* decomposition of surface-bound H2 to 2 surface-bound hydrogen atoms on Mo(110) already carrying 8.0 H per nm², A = 1.12 nm²: RPBE//rev-vdW-DF2 reverse activation barrier from the separately adsorbed products 0.99 eV, energy of the transition state relative to the gas-phase reactant -0.02 eV, energy of the transition state less that on the clean surface, both relative to the gas 0.12 eV
* reaction of adsorbed H2 with adsorbed Cl to give adsorbed HCl and adsorbed H on Ru(0001) pre-covered with 6.9 Cl atoms per nm², A = 1.02 nm²: rev-vdW-DF2 (remark: this method missed its lab check on clean surfaces' barriers; an adsorbed state may be short-lived) reverse activation barrier from the separately adsorbed products 0.84 eV
* the reaction TiCl3* → TiCl2* + Cl* on Si-terminated C54-TiSi2(111) precovered with 13.2 Si per nm², 1.36 nm² cell: RPBE//rev-vdW-DF2 (remark: the surface itself rearranges; an adsorbed state may be short-lived; the search may have missed a lower arrangement of the layer) reverse activation barrier from the separately adsorbed products 1.23 eV
* decomposition of chemisorbed OH into hydrogen and oxygen adatoms on Rh(111) pre-covered with 9.9 oxygen atoms per nm², A = 1.01 nm²: RPBE//rev-vdW-DF2 (remark: the layer rearranges into a higher form than its reference, and a lower one may exist; the search may have missed a lower arrangement of the layer; the products may have a lower form, or attract) reverse activation barrier from the separately adsorbed products 0.64 eV